Ge(111):H, one H on each top Ge atom, after substituting F for 2.4 H per nm², A = 1.25 nm² per surface cell by r²SCAN+rVV10 (remark: this method missed its lab check on level shifts) => change in vacuum level on surface modification, aligned to the potential in the slab interior 0.92 eV
initially bare GaN(10-10), after replacing 4.1 N per nm² by 3 Br each, A = 0.99 nm² per surface cell by HSE06//r²SCAN+rVV10 (remark: a rebuilt layer, which a real surface needn't reach) => change in vacuum level on surface modification, aligned to the potential in the slab interior 1.31 eV